First-principles data

We ran DFT (PBE) on Ag3Ca3AsP2 (No. 190) (remark: doubtful: it includes the strain energy of another functional's geometry) and found that its alloy formation enthalpy from the P-62m parent compounds CaAgP and CaAgAs is 4.856 meV atom⁻¹.